Calculated properties

C1 Ti6 Zn2 in P-62m, #189 | MACE-MPA-0 (machine-learned potential) | lowest optical phonon at the zone centre (negative if imaginary): 79.82 cm⁻¹
Ga2 Mg1 N4 Si1 in I-42m, #121, at a pressure of 9 GPa | PET-OMat-S (machine-learned potential) | volume: 10.7 Å³ per atom
Cu2 S3 Si1 in Imm2, #44 | r²SCAN | lowest optical phonon at the zone centre (negative if imaginary): 73.40 cm⁻¹ | mean lattice thermal conductivity at 300 K: 6.660 W/(m K) | mean lattice thermal conductivity at 300 K with a single isotope of each element: 6.700 W/(m K); vs experiment: Cu2 S3 Si1 (high-temperature modification): thermal conductivity = 2.3 W/(m K) (sample with excess chalcogen)
Cr3N2 in R-3m | HSE (remark: doubtful) | formation energy: -0.25 eV per atom
Ge1 Pt3 Si2 Ti1 Zr2 in Imm2, #44 | PET-OMat-S (machine-learned potential) | shear modulus (Hill average): 67.58 GPa | Young's modulus (Hill average): 176.7 GPa | highest zone-centre vibration of the computed cell: 326.9 cm⁻¹ | energy of mixing from Ti3Pt3GeSi2 and Zr3Pt3GeSi2 in the Imm2 structure: 7.749 meV/atom | Poisson's ratio (Hill average): 0.308 | longitudinal speed of sound in a polycrystal: 5.110 km/s
Pt1 S6 Se2 Sn3 in P3m1, #156, under uniaxial strain of +2.4% in the [11-20] direction, other dimensions fixed | r²SCAN+D3(BJ) | mean distance to the nearest neighbour: 2.544 Å | shortest distance from Sn to its first shell of neighbours: 2.561 Å | longest distance from Sn to its first shell of neighbours: 2.682 Å
Ge1 Pb4 Sn3 in Amm2, #38, -0.8% biaxial strain parallel to (010) | PET-MAD-S 1.6 (machine-learned potential) (remark: without LO-TO splitting) | highest zone-center phonon: 202 cm⁻¹
C4 N2 Nb3 Ti3 in P4mm, #99 | SG4 | density of states within about 0.4 eV of the Fermi level: 0.366 states/eV per atom
Be1 Te4 Zn3 in P-4m2, #115, +2.4% biaxial strain parallel to (100) | GGA-PBEsol | static dielectric constant: 11.2
ZnAg6Al in P-6m2, on the lattice of MgAg6Al | HISS | calculated band gap: 0.00 eV
Ba1 Cu2 F2 S2 Sr1 in P4mm, #99, +2.4% [110]/[001] shear strain | r²SCAN | static dielectric constant: 13.0
C1 Mo1 Zr1 in P31m, #157, constrained to the TiMoC lattice | MS1 | density of states within about 0.2 eV of the Fermi level: 0.535 states/eV per atom